How well do first-principles methods describe Y2FeC4 (Ibam)?

Band gap. In the lab it is 0 eV (a metal, no gap). Calculations give 0.00 eV with r2SCAN meta-GGA, 0.00 eV with GGA-PBE and 0.00 eV with r²SCAN+rVV10.